Crystal, Symmetry, Case, Theory, Electronic density of states near the Fermi level (within about 0.2 eV) [states/eV per atom]
PdPtCu2O4, P2/m, -3% uniaxial strain along [001], r2SCAN+rVV10, 0.624
Hf1 Se3 Te3 Zr2, "P3m1, #156", -, LDA, 0.233